According to r²SCAN+rVV10, orthorhombic ZnErRbTe3 (Cmcm) (temp. 300 K) has a frequency below which heat is carried in 100 nm grains (50%) of 37 cm-1 and a frequency below which heat is carried in 100 nm grains (90%) of 88 cm-1.

According to DFT-r2SCAN, monoclinic CuYSe2 (C2/m) (temp. 300 K) has a frequency below which heat is carried in 100 nm grains (50%) of 45 cm-1 and a frequency below which heat is carried in 100 nm grains (90%) of 116 cm-1.